First-principles data

CaMgSbH [P4/nmm]; LDA+SOC (remark: without LO-TO splitting); highest-frequency Γ mode without LO–TO splitting 815 1/cm
barium platinum oxide Ba3PtO4 [I4/mmm], +1% biaxial strain in the (001) plane, other dimensions held; PBEsol (remark: without LO-TO splitting); highest-frequency Γ mode without LO–TO splitting 601 1/cm
ordered Ga0.4Al0.6P0.8As0.2 [Imm2], +2.4% biaxial strain in the (010) plane, other dimensions held; HISS; calculated bandgap 2.44 eV
BaAu2SiTe3Se [P1], +0.8% uniaxial strain along [100]; PBEsol (remark: without LO-TO splitting); highest-frequency Γ mode without LO–TO splitting 374 1/cm
ordered Mg0.5Zn0.5Ag [P4/mmm]; HISS+SOC (remark: doubtful); Fermi-surface average of v_F 14.91 10⁵ m/s
indium gallium arsenide InGa5As6 [P3m1]; MACE-MPA-0+D3(BJ) (machine-learned potential); lowest zone-centre optic mode frequency (negative when imaginary) 31.72 1/cm
Sr2ZnAsSb [P21/m]; rev-vdW-DF2; reciprocal of the direction-averaged inverse hole effective mass 0.122 m_0
Ba2Br5 [Ibam]; optB88-vdW; volume per atom 33.6 Å^3/atom
intermetallic Hf2ZrGa3 [Cmmm], +2.25% biaxial strain in the (001) plane; r²SCAN; lattice parameter a 4.342 Å; b lattice parameter 13.06 Å; unit cell dimension c 3.954 Å; density 9.738 g cm⁻³; average distance from each atom to its closest neighbor 2.923 Å; minimum first-shell distance around Zr 2.936 Å
Hf2ZrCN2 [P3m1], +1.5% uniaxial strain along [11-20]; HSE12s; calculated bandgap 0.00 eV
hafnium copper sulfide HfCu3S4 [P-43m]; HSE06; calculated bandgap 0.00 eV
dinickel boride [I4/mcm], at 3 GPa; AM05; electronic density of states near the Fermi level (within about 0.2 eV) 0.604 states/eV per atom
magnesium selenide [P42/mnm], at 1.5 GPa; r²SCAN; lowest zone-centre optic mode frequency (negative when imaginary) 13.16 1/cm
intermetallic HfAu2Ga [P4/mmm]; PBEsol (remark: without LO-TO splitting); highest-frequency Γ mode without LO–TO splitting 145 1/cm
Cu3AlS4 [I-42m], +2.25% uniaxial strain along [001], other dimensions held; PBEsol; lowest zone-centre optic mode frequency (negative when imaginary) 95.83 1/cm
intermetallic RhPtNiAl3 [P3m1], -3% biaxial strain in the (0001) plane; PBEsol; c-axis resistivity–mean free path product 8.336 10⁻¹⁶ Ω m²; strain energy 28.81 meV/atom; direction-averaged in-plane stress σ_ip (positive for tension) -11.80 GPa